RbScO2 (I-42d, tetragonal), at 3 GPa | LDA (VWN) | calculated smallest valence-to-conduction band gap at the same k-point 3.653 eV
Ge3C (P6_3mc, hexagonal) | HISS | calculated energy band gap 0.00 eV
Ti2V3CN4 (P-6m2, hexagonal) | rev-vdW-DF2 | net magnetic moment μ 0.10 Bohr magnetons per atom
CsMg4SbBi2 (P4/mmm, tetragonal) | HLE17 | m_e* 0.30 mₑ
Cu2GaBS4 (I-4, tetragonal), +1.5% [100] uniaxial strain | HSE06 | mean atomic volume 16.6 Å^3/atom
ordered Al0.75Ga0.25P0.5As0.25Sb0.25 (Pmm2, orthorhombic) | HSE06 | calculated energy band gap 1.25 eV
W3Cu2 (I4/mmm) | r2SCAN | DOS near E_F (about ±0.2 eV) 0.702 states/eV per atom
In2Ga2As3Sb (P3m1), +0.8% uniaxial strain along [1-100] | r2SCAN+D3(BJ)+SOC | mean atomic volume 26.9 Å^3/atom
HfNbF6 (Fm-3m, cubic) | SevenNet-l3i5 (machine-learned potential) (remark: without LO-TO splitting) | highest-frequency Γ mode without LO–TO splitting 561 cm⁻¹
Mo3Ru4Al (Cmmm) | LAK (remark: doubtful: it includes the strain energy of another functional's geometry) | enthalpy of formation -0.19 eV per atom
Al3P2As (I-4m2, tetragonal) | PBEsol | elastic stiffness coefficient c13 62.18 GPa | elastic stiffness coefficient c33 120.0 GPa | elastic stiffness coefficient c44 56.60 GPa | VRH Poisson's ratio 0.274 | Vickers hardness (empirical model) 6.587 GPa | speed of sound (longitudinal, polycrystalline) 7.027 km/s
ordered Cd0.625Hg0.125Zn0.25S (P3m1, trigonal) | r2SCAN | m_e* 0.15 mₑ